ωB97M-V/SMD//B3LYP-D4 with no outer waters run on aqueous [Ga(C2O4)2(H2O)2]⁻, octahedral, singlet, ligand bound by 4 carboxyl O; ligand, in any protonation state: oxalate finished: Wiberg bond order, Ga–carboxyl O (minimum) = 0.42, highest Wiberg bond index for coordination of the ligand's carboxyl oxygen to gallium = 0.44, lowest Ga–H2O bond order (Wiberg) = 0.34, highest Wiberg bond index (WBI) between Ga and a coordinated water molecule = 0.35
ωB97M-V/SMD//B3LYP-D4 with no outer waters run on [Ga(C₄H₄O₅)(H₂O)₃]+ in aqueous media, octahedral, singlet, ligand bound by 1 alcohol OH and 2 carboxyl O, protonated at coordinated alcohol O; ligand, in any protonation state: L-malate finished: Wiberg bond order, Ga–carboxyl O (minimum) = 0.46, highest Wiberg bond index for coordination of the ligand's carboxyl oxygen to gallium = 0.49, Wiberg bond order from Ga to the ligand's alcohol OH = 0.33, lowest Ga–H2O bond order (Wiberg) = 0.38, highest Wiberg bond index (WBI) between Ga and a coordinated water molecule = 0.40